Computed values

1. hafnium orthosilicate [I4₁/amd, tetragonal], H–H defect pair (Hᵢ–Hᵢ), charge -2, C2 symmetry, local vibrational mode: the highest of 4, shared by the defect's H and H: r²SCAN isotope shift of the harmonic wavenumber (D in place of H at both of the defect's H) -604.9 cm-1, harmonic H/D wavenumber ratio (D in place of H at both of the defect's H) 1.395
2. hydroxylated monoclinic HfO₂(-111) surface (2.3 terminal OH/nm², 2.3 bridging OH/nm²), surface O atom (bonded to 2 H and Hf; donating an H bond to Cl; 0.2 Å above the adsorbate-free surface's top heavy atom) beside intact adsorbed TiCl4, coverage 0.76 per nm²: r²SCAN ΔSCF on r²SCAN+rVV10 geometries (remark: its lab check passed, but had no case like this; a bond of the surface opens) core-level O 1s binding energy (from the vacuum level of the adsorbate-free surface, calibrated to one measured line) 539.40 eV, core-level O 1s binding-energy shift (relative to the substrate's own line) 4.20 eV, initial-state part of the O 1s shift (relative to the substrate's own line) 2.19 eV, final-state (screening) part of the O 1s shift (relative to the substrate's own line) 2.01 eV
3. isolated neutral Be–Rb atom pair, lowest electronic state found, relative to the separate atoms: scalar-relativistic CCSD(T) (remark: not checked against measurements) interaction energy (0.1 Å apart) 10255.7 eV, interaction energy (0.125 Å apart) 7096.6 eV, interaction energy (0.15 Å apart) 5128.9 eV, interaction energy (0.2 Å apart) 2951.7 eV, interaction energy (0.25 Å apart) 1887.9 eV, interaction energy (0.3 Å apart) 1304.3 eV
4. gas-phase dissociation SiI(NMe2)⁻ → Si(NMe2) + I⁻: ωB97M-V//ωB97X-D3(BJ) (remark: not checked against measurements) dissociation energy at 0 K 0.71 eV